First-principles data

When the surface reaction CH3CH2I_ads → C2H5_ads + I_ads on Rh(111) with 6.0 × 10¹⁴ cm⁻² of preadsorbed Cl (slab cell with a surface area of 1.01 nm²) is calculated with harmonic transition-state theory on optB88-vdW//rev-vdW-DF2 (remark: the same calculation in rev-vdW-DF2 missed its lab check on clean surfaces' barriers), the log10 k_f(200 °C) in s⁻¹ is 3.2, the log10 k_f(300 °C) in s⁻¹ is 4.8, the log10 k_f(400 °C) in s⁻¹ is 5.9 and the log10 of the reverse rate coefficient in s⁻¹ per surface site at 300 °C, for unit coverages of the reacting species is -1.3. When NH3* + Cl* → NH2* + HCl* on Ir(111) (7.8 Cl/nm² precoverage) (slab cell with a surface area of 1.03 nm²) is calculated with harmonic transition-state theory on optB88-vdW//rev-vdW-DF2 (remark: the same calculation in rev-vdW-DF2 missed its lab check on clean surfaces' barriers; the layer rearranges into a higher form than its reference, and a lower one may exist; the barrier may be too high, as the path starts above the reactants' lowest state; the search may have missed a lower arrangement of the layer), the log10(k_f/s⁻¹) at 200 °C, per site at unit coverages is -2.0, the log10(k_f/s⁻¹) at 300 °C, per site at unit coverages is 1.1, the log10(k_f/s⁻¹) at 400 °C, per site at unit coverages is 3.3 and the log10 of the reverse rate coefficient in s⁻¹ per surface site at 300 °C, for unit coverages of the reacting species is 11.8. When the step CH3CH(CH3)OH* → CH3CH(CH3)O* + H* on hfac-precovered Ru(0001) (1.3 hfac/nm²) (1.59 nm² cell, hfac: hexafluoroacetylacetonate) is calculated with harmonic transition-state theory on optB88-vdW//rev-vdW-DF2 (remark: the same calculation in rev-vdW-DF2 missed its lab check on clean surfaces' barriers; the barrier may be too high, as the path starts above the reactants' lowest state; may be too fast, as any rise to the separated fragments isn't counted), the log10 k_f(200 °C) in s⁻¹ is 3.5, the log10 k_f(300 °C) in s⁻¹ is 5.2 and the log10 k_f(400 °C) in s⁻¹ is 6.4. When the elementary step CH3CH2OH* → CH3CH2O* + H* on C6H6-covered Mo(110) with 1.7 preadsorbed C6H6 per nm² (slab cell with a surface area of 1.75 nm²) is calculated with harmonic transition-state theory on RPBE//rev-vdW-DF2 (remark: the reactant is unbound in this method, so this means little), the log10 k_f(200 °C) in s⁻¹ is 12.8, the log10 k_f(300 °C) in s⁻¹ is 12.8 and the log10 k_f(400 °C) in s⁻¹ is 12.9.